DFT results

adsorbed COOH splitting into adsorbed CO and OH on θ-CuAl₂(101) (Al/Cu-terminated) was studied in optB88-vdW//rev-vdW-DF2 (remark: not checked against measurements), where its reaction energy (each species adsorbed separately) equals -0.52 eV.
SiH₃Cl(ads) on Mo₃Si(110) (Si-term., 3.7 PF₃/nm² preadsorbed) (surface cell area 1.35 nm²) was studied in optB88-vdW//rev-vdW-DF2 (remark: the same calculation in rev-vdW-DF2 missed its lab check on clean surfaces; the layer rearranges into a higher form than its reference, and a lower one may exist), where its adsorption energy (negative if bound) equals -0.81 eV and its change in adsorption energy from the clean surface (positive if weaker) equals 0.62 eV.
The recoil ejection of H from the surface of hydroxylated anatase TiO2(001), with 4.7 terminal OH per nm² (kick along the outward normal to the H atom, which has 1 H-O bond to the surface and is outermost, 1.28 nm² cell at 0 K) was studied in r2SCAN molecular dynamics (remark: not checked against measurements; from the kinematics of one elastic head-on hit from behind, so not a sputtering threshold), where its minimum He ion energy to give the threshold recoil equals 9.02 eV, its minimum Ne ion energy to give the threshold recoil equals 32.0 eV, its minimum Ar ion energy to give the threshold recoil equals 60.4 eV, its minimum Kr ion energy to give the threshold recoil equals 123 eV, its minimum Xe ion energy to give the threshold recoil equals 192 eV and its minimum electron energy to give the threshold recoil equals 2.66 keV.
Within PBEsol on HSE06 geometries, a native oxygen interstitial next to a silicon-on-hafnium substitution in ferroelectric orthorhombic HfO₂ (charge +1, spin 1/2, about C1 symmetry, nucleus: O with 3 Hf at 1.99 to 2.07 Å, 2.38 Å from the atom with the most spin) (remark: the electron may be partly the host's own) is found to have an isotropic ¹⁷O hyperfine coupling a of -7.31 MHz, an axial ¹⁷O hyperfine coupling b (A∥ = a + 2b) of -9.34 MHz, a quadrupole coupling eQVzz/h of ¹⁷O of -1.29 MHz and a net spin on the atom (in its Voronoi cell) of 0.058 electrons.
Within HSE, a nitrogen antisite on the boron site next to a magnesium-on-boron substitution in h-BN (at the measured lattice, charge +2, spin 1/2, about C1 symmetry, nucleus: N with 3 B at 1.44 to 1.46 Å, 2.41 Å from the atom with the most spin) is found to have an isotropic ¹⁴N hyperfine coupling a of 7.35 MHz, an axial ¹⁴N hyperfine coupling b (A∥ = a + 2b) of 2.84 MHz, a quadrupole coupling eQVzz/h of ¹⁴N of 0.31 MHz, a field-gradient asymmetry η of 0.67, a net spin on the atom (in its Voronoi cell) of 0.047 electrons and a net s spin on the atom (in its PAW sphere) of 0.003 electrons.
An F atom (bonded to C; one of 6 alike) of intact adsorbed hexafluorobutadiene on adsorbate-free (100) surface of Si₀.₅Ge₀.₅ with p(2×2)-ordered tilted dimers (adsorbed at an areal density of 0.82/nm²) was studied in PBEsol ΔSCF on r2SCAN+rVV10 geometries (remark: its lab check passed, but had no case like this; one random arrangement of the alloy), where its core-level F 1s binding energy (from the vacuum level of the adsorbate-free surface, calibrated to one measured line) equals 691.24 eV.
Within r2SCAN ΔSCF, a Ga atom (neighbours O at 1.83, 1.83, 1.84 and 1.88 Å; nearest metal Ga at 2.91 Å) in amorphous In-Ga-Zn-O (In:Ga:Zn = 3:2:1) (defect-free, melt-quenched sample 3) (remark: not checked against measurements; a learned potential made the glass) is found to have a core-level Ga 2p binding-energy shift (relative to its element's mean in the defect-free film) of -0.04 eV.
Within r²SCAN, an O atom (bonded to 2 In and 1 Ga; 3.50 Å from the defect) at interstitial H (charge +1; as a hydroxyl; nearest metals Ga at 2.6 Å, In at 2.7 Å, In at 2.8 Å, In at 2.9 Å and Zn at 3.3 Å) in amorphous In-Ga-Zn oxide (In:Ga:Zn = 5:1:6) (remark: such values missed their lab check; a learned potential made the glass) is found to have a quadrupole coupling C_Q of ¹⁷O of 3.93 MHz and a field-gradient asymmetry η of 0.50.
One H2O molecule in a-GeSe was studied in PBE0-D3(BJ) on r2SCAN+rVV10 geometries (remark: not checked against measurements; a learned potential made the glass), where its solution energy at the lowest site (from the free gas, negative if bound, median over 5 cells) equals -0.49 eV.
Within HSE06 ΔSCF on r2SCAN geometries, a Ga atom (neighbours O at 1.90, 1.91, 1.93 and 1.94 Å; H at 1.71 Å; nearest metal Ga at 2.84 Å; 1.71 Å from the defect) at an O vacancy with one H 2.9 Å away (charge -1; as H on metal; the missing O was bonded to 4 Ga; the metals nearest to the vacant site are Ga at 1.4 Å, Ga at 1.5 Å, Ga at 2.4 Å, Ga at 3.5 Å and Ga at 3.8 Å) in amorphous InGaO_x (In/Ga = 1/5) (remark: not checked against measurements; a learned potential made the glass; metals trap two of the electrons, and in HSE06 such forms are almost never as stable as charge +1; without the cell's charged background, about 0.2 eV higher per unit of positive charge) is found to have a core-level Ga 2p binding-energy shift (relative to its element's mean in the defect-free film) of -0.20 eV.
The reaction As-As + HF → As-F + H-As of one molecule with one As-As bond in amorphous As2Se3 (at one 2.51 Å bond picked as typical, with the attacked As bonded to 2 Se and 1 As, and the leaving As to 2 Se and 1 As at angles of 94° and 101° to the bond, at the transition state) was studied in r2SCAN+rVV10 (remark: a learned potential made the glass; the highest of 3 saddles; a higher saddle may lie on the way), where its Bader charge of the attacked As equals 0.62 e, its Bader charge of the leaving As equals 0.74 e, its Bader charge of the molecule's F equals -0.74 e and its Bader charge of the transferred H equals -0.17 e.
A sulfur-on-arsenic substitution next to an oxygen-on-arsenic substitution in zinc-blende GaAs (q = +1, S = 1/2, approximate Cs symmetry) was studied in PBEsol on HSE06 geometries (remark: this charge is never the stable one), where its net spin on all the As atoms equals 0.33 electrons, its net spin on all the Ga atoms equals 0.54 electrons, its net spin on all the O atoms equals 0.08 electrons and its net spin on all the S atoms equals 0.06 electrons.
Within HSE06 on r2SCAN geometries, a Ga atom (bonded to 5 O; 3.45 Å from the defect) at interstitial H (charge +1; as a hydroxyl; nearest metals Ga at 2.4 Å, Ga at 2.5 Å, Zn at 2.5 Å, Ga at 2.6 Å and Ga at 3.4 Å) in amorphous GaZnO_x (Ga/Zn = 2/1) (remark: such values missed their lab check; a learned potential made the glass; includes a lasting rearrangement of the glass) is found to have a quadrupole coupling C_Q of ⁷¹Ga of 10.0 MHz.
Within RPBE, hexagonal NbSi₂ in P6₂22 (C40, [0001](112̄0) shear, all other σ_ij = 0) (remark: the same calculation in r2SCAN missed its lab check; in r2SCAN an instability sets in before the peak) is found to have an ideal shear strength (first peak of the true stress) of 21.0 GPa.
Within r²SCAN, a fluorine-on-oxygen substitution next to a calcium-on-yttrium substitution in cubic Y₂O₃ in Ia3̄ (most favourable atomic arrangement for each defect charge) (remark: not checked against measurements) is found to have a relaxation volume (charge -1, Fermi level at the valence band top) of 4.9 Å³ and a relaxation volume (charge -1, Fermi level at the conduction band bottom) of 0.5 Å³.
Within HSE06 ΔSCF on r2SCAN+rVV10 geometries, a Cl atom (in Cl3Si; bonded to Si; Cl-Si 2.03 Å; one of 2 alike) of the adsorbed product of the step Si2Cl6 → SiCl3* + SiCl3* (SiCl3 = trichlorosilyl) on bare MgO (100) substrate (adsorbed at an areal density of 0.71/nm²) (remark: its lab check passed, but had no case like this; the product may have lower forms) is found to have a core-level Cl 2p3/2 binding energy (from the vacuum level of the adsorbate-free surface, calibrated to one measured line) of 204.92 eV.
Within DD-r2SCAN, S on N's site next to a vacancy of N in wurtzite AlN in P63mc (in its lowest form at each charge) (remark: not checked against measurements) is found to have a transition level above valence band (+1/0) of 4.74 eV, a pressure coefficient of the transition level's height above the valence band (+1/0) of 8 meV/GPa and a pressure coefficient of the transition level's depth below the conduction band (+1/0) of 36 meV/GPa.
Within HSE06 ΔSCF on r2SCAN+rVV10 geometries, a C atom (bonded to O and 2 C, and to O of the surface) of intact adsorbed hexafluoroacetylacetone (enol) on In₂O₃(111) (bixbyite, clean surface) (adsorbed at an areal density of 0.56/nm²) (remark: not checked against measurements) is found to have a core-level C 1s binding-energy shift (relative to C bonded to O and 2 C in gaseous Hhfac, 1.23, 1.43 and 1.54 Å from its heavy neighbours) of -0.99 eV.
The etch step (*Si)(*SiF)2SiF + F(g) → Si-F-Si, with the radical bridging the two atoms whose bond has parted (F• breaking the Si-Si chain bond) on Si(110) covered by 1 ML F (one per top Si atom) (1.25 nm² surface cell) was studied in HSE06-D3(BJ)//r2SCAN+rVV10 (remark: not checked against measurements; a structure isn't fully relaxed), where its reaction energy (from the separated reactants to the product) equals -2.58 eV.
Within RPBE on r2SCAN geometries, antimony in place of an zirconium atom in amorphous Ru₅₀Zr₅₀ (site-averaged) (remark: not checked against measurements; a learned potential made the glass; only 1 site gave a value) is found to have a substitution energy (against bulk Sb and bulk Zr) of 0.74 eV.
Within LAK on r2SCAN geometries, a Ga atom (bonded to 4 O; 3.02 Å from the defect) at interstitial H (charge +1; as a hydroxyl; nearest metals Ga at 2.3 Å, Zn at 2.4 Å, Zn at 2.8 Å, Ga at 3.0 Å and Ga at 3.3 Å) in amorphous GaZnO_x (Ga/Zn = 5/1) (remark: such values missed their lab check; a learned potential made the glass) is found to have a quadrupole coupling C_Q of ⁷¹Ga of 24.7 MHz.
Within rev-vdW-DF2, the band of the antisymmetric Hf-N stretch of N bonded to two C and Hf (mixed with the N-C stretch of CH2 bonded to C and N; one mode per cell) at the reacting site after the step Ge-H* + Hf(NEtMe)4 → Ge-Hf(NEtMe)3* + HNEtMe on H-terminated Ge(100)-(2×1) (one H per dimer atom) (cell area 1.3 nm²) (remark: not checked against measurements; the product may have lower forms) is found to have an infrared intensity (per cell, field normal to the surface) of 0.1 km/mol.
gaseous NbF5(thf) (name: pentafluoro(tetrahydrofuran)niobium) was studied in ωB97M-V//ωB97X-D3(BJ) (remark: not checked against measurements), where its vertical ionization energy equals 11.20 eV, its adiabatic ionization energy (the cation is in loosely held pieces) equals 10.08 eV, its vertical electron affinity equals 0.54 eV, its adiabatic electron affinity equals 1.41 eV and its anion vertical detachment energy equals 2.22 eV.
Within r²SCAN, an O atom (bonded to 1 In and 3 Zn; 3.92 Å from the defect) at an O vacancy with one H 4.6 Å away (charge -1; as H on metal; the missing O was bonded to 3 In and 1 Zn; the metals nearest to the vacant site are In at 1.7 Å, In at 2.3 Å, In at 2.5 Å, In at 2.5 Å and Zn at 3.5 Å) in amorphous In-Zn oxide (In:Zn = 1:1) (remark: such values missed their lab check; a learned potential made the glass; it may ionize in a larger cell; metals trap two of the electrons, and in HSE06 such forms are almost never as stable as charge +1; the sign means little, as η is near 1) is found to have a quadrupole coupling C_Q of ¹⁷O of -2.48 MHz and a field-gradient asymmetry η of 0.93.
Within DD-PBE0 on HSE06 geometries, Pt on Hf's site in HfZrO4 in Pc (polar orthorhombic phase, Hf and Zr in alternate (001) planes, charge -1, spin 1/2, about C1 symmetry, nucleus: O with 2 Zr at 2.06 to 2.16 Å and 1 Hf at 2.10 Å, 2.63 Å from the atom with the most spin) is found to have an isotropic ¹⁷O hyperfine coupling a of -25.4 MHz, an axial ¹⁷O hyperfine coupling b (A∥ = a + 2b) of -6.93 MHz, a quadrupole coupling eQVzz/h of ¹⁷O of -1.54 MHz and a net spin on the atom (in its Voronoi cell) of 0.047 electrons.
A Zn atom (bonded to 4 O; 3.93 Å from the defect) at an O vacancy holding one H (charge -1; as H on metal; the missing O was bonded to 4 Zn; nearest metals Zn at 1.7 Å, Zn at 1.8 Å, Zn at 1.9 Å, Zn at 2.1 Å and Zn at 3.2 Å) in amorphous InZnO_x (In/Zn = 1/5) was studied in r²SCAN (remark: not checked against measurements; a learned potential made the glass; it may ionize in a larger cell; metals trap two of the electrons, and in HSE06 such forms are almost never as stable as charge +1; without the cell's charged background, about 0.2 eV higher per unit of positive charge; with the core hole its sign may differ), where its initial-state Zn 1s binding-energy shift (relative to its element's mean in the defect-free film) equals -0.20 eV and its initial-state Zn 1s binding-energy shift (relative to the same atom without the defect) equals 0.02 eV.
Within r²SCAN, Zn₀.₆₇Mg₀.₃₃O (wurtzite), Zr content 2.08% of cation sites, compensating cation vacancies 2.08% of cation sites (fully relaxed, one Zn₃₀Mg₁₆ZrO₄₈ SQS, uniform switching through the layered hexagonal (P6_3/mmc) structure) (remark: the same calculation in r2SCAN+rVV10 missed its lab check; real films switch at far lower fields) is found to have an intrinsic coercive field from the path's steepest slope (forward) of 6.5 MV/cm and an intrinsic coercive field from the path's steepest slope (backward) of 8.7 MV/cm.
Within harmonic transition-state theory on r2SCAN+rVV10//rev-vdW-DF2, the elementary step CH₃CH₂OH* → CH₃CHOH* + H* on CH₂CHCH₂-covered Ir(111) with 2.9 preadsorbed CH₂CHCH₂ per nm² (surface cell area 1.03 nm²) (remark: the same calculation in rev-vdW-DF2 missed its lab check on clean surfaces' barriers; any barrier to entering the layer is left out) is found to have a log10 of the reaction probability per collision from the gas (300 °C, if the layer doesn't block it) of -4.7.
Within r2SCAN-D4//ωB97X-D3(BJ), the gas-phase abstraction W((CH3)3CN)2(N(CH3)2)2 + CH3 → W(CH3C(CH2)(CH3)N)((CH3)3CN)(N(CH3)2)2 + CH4 (remark: the same calculation in ωB97M-V missed its lab check on transition metals' reaction enthalpies) is found to have a reaction enthalpy at 298 K of -12.1 kJ/mol.
An interstitial copper atom in cubic Al₄Sb₃As in P4̄3m (ordered alloy) was studied in r2SCAN+rVV10 (remark: the spin is unsure; a lower state may be missing), where its unpaired electrons (charge +1) equals 0.0, its unpaired electrons (charge 0) equals 1 and its local moment on the Cu atom (charge 0, in its PAW sphere) equals 0.12 μB.
A calcium-on-silicon substitution in orthorhombic NiSi in Pnma was studied in r²SCAN (remark: not checked against measurements), where its solution energy (against bulk Ca and bulk Si) equals 1.67 eV.
a parallel-plate capacitor of wurtzite-type Al₀.₆₇Sc₀.₃₃N(0001) with both W(110) plates grounded (8 cation planes thick, ordered alloy with zigzag chains of the rarer cation, bcc W strained to fit the film, abrupt single-domain model, with 1/3 N added for each outermost cation at its top interface, polarized away from the top interface, planes counted from the interface that the polarization points away from) was studied in r2SCAN+rVV10 (remark: not checked against measurements), where its density of states at the Fermi level in cation plane 1 equals 0.025 per eV per cation, its density of states at the Fermi level in cation plane 2 equals 0.0032 per eV per cation, its density of states at the Fermi level in cation plane 3 equals 0.00028 per eV per cation, its density of states at the Fermi level in cation plane 4 equals 8.6e-05 per eV per cation, its density of states at the Fermi level in cation plane 5 equals 0.00023 per eV per cation and its density of states at the Fermi level in cation plane 6 equals 0.0012 per eV per cation.